r2SCAN ΔSCF on r2SCAN+rVV10 geometries gives a Ti atom (bonded to 4 Cl, and to O of the surface) of intact adsorbed TiCl4 on fluorinated monoclinic HfO2(001) with 7.6 × 10¹⁴ bridging F atoms/cm² (adsorption density 0.95 nm⁻²) (remark: not checked against measurements; one of several forms of this termination; the surface is metastable, as it has a lower form; less sure for a transition metal in a compound) a ΔBE_initial(Ti 2p3/2) vs. Ti bonded to 4 Cl in TiCl4(g) of 0.33 eV.